{"compound": "bare Mo(110)", "system": "ordered monolayer of the phosphonic acid C6H7O3P (R-PO(OH)2 → RPO3* + H2, R = phenyl), 4.77 molecules per nm², 2 per cell", "method": "r²SCAN+rVV10 on rev-vdW-DF2 geometries", "remark": "not checked against measurements", "SAM formation energy per molecule vs the unfunctionalized surface and gas-phase precursor (negative if exothermic) [eV]": -3.52, "φ (uncoated substrate) [eV]": 4.76}
{"compound": "F-doped amorphous Ga-Zn-O (one F_O, Ga:Zn = 2:1)", "system": "O site, originally CN = 3 with r(O–Ga) = 1.89, 1.93, 1.96 Å", "method": "r2SCAN", "remark": "a learned potential made the glass; not checked against measurements; one site in one model", "reaction energy for filling the oxygen vacancy with ½F₂ (charge state 0 → +1, Fermi level at the CBM, negative if favorable) [eV]": -5.10, "reaction energy for filling the oxygen vacancy with ½F₂ (charge state +2 → +1, Fermi level at the CBM, negative if favorable) [eV]": -4.27}